First-principles data

## PtSn₂S₃Se₃ in P3m1, -1% [11̄00] uniaxial strain
HSE06+D3 results
mean transverse strain: 0.333 %

## Al₂Co₃ in P4/mmm
MACE-MPA-0 (machine-learned potential) results
volume: 11.5 Å³/atom

## infinite-layer NiYO₂
PBEsol+DMFT results
largest lasting moment of a d shell in the paramagnet: 0.748 μB
largest instantaneous moment of a d shell: 1.072 μB
mass enhancement of the quasiparticles: 10.48

## Cu₇Ti₂ in C2/m
GGA-PBEsol results
density: 7.972 g/cm³
mean distance to the nearest neighbour: 2.413 Å
lattice constant a: 4.589 Å
lattice constant b: 8.159 Å
lattice constant c: 6.315 Å
β of the conventional cell: 107.8 °

## CoTaScSi₂ in C2/m, biaxial ε_∥ = +2%, (010) plane
r²SCAN results
density of states within about 0.2 eV of the Fermi level: 0.654 states/eV per atom
energy relative to the unstrained cell: 10.63 meV/atom
mean in-plane stress, positive in tension: 5.398 GPa

## Gd₄Rb₃CsO₈ in R3̄m
HSE results
net moment: 1.75 μB/atom

## VTe₂ in Pa3̄
PBEsol+DMFT results
largest lasting moment of a d shell in the paramagnet: 3.085 μB
largest instantaneous moment of a d shell: 3.272 μB

## Al₄In₂P₃Sb₃ in P3m1, biaxial ε_∥ = -2%, (0001) plane
PET-MAD-S 1.6 (machine-learned potential) results
energy relative to the unstrained cell: 8.090 meV/atom
mean in-plane stress, positive in tension: -2.508 GPa